the reaction Ru(Me-amd)2* + O* → Ru(CH3NC(CH3)NCH2)(Me-amd)* + OH* on Ru(0001), Me-amd: N,N'-dimethylacetamidinate | optB88-vdW//rev-vdW-DF2 (remark: the same calculation in rev-vdW-DF2 missed its lab check) | E_act vs. separately adsorbed reactants: 1.55 eV
step in which adsorbed BH3 and adsorbed F react to give adsorbed BH2 and adsorbed HF on Mo(111) | optB88-vdW//rev-vdW-DF2 (remark: the same calculation in rev-vdW-DF2 missed its lab check) | E_act vs. separately adsorbed reactants: 1.42 eV